- reactant complex of the gas-phase reaction Mo((CH3)3CN)2(N(CH3)2)2 + SiH3OH → Mo((CH3)3CN)2(N(CH3)2)(OSiH3) + HN(CH3)2, singlet; second reactant: a molecular model of a lone silanol, in its smallest model; surface modeled: silica: PBE0-D3(BJ)//ωB97X-D3(BJ) (remark: not checked against measurements) enthalpy at 298 K relative to the separated reactants -39.3 kJ/mol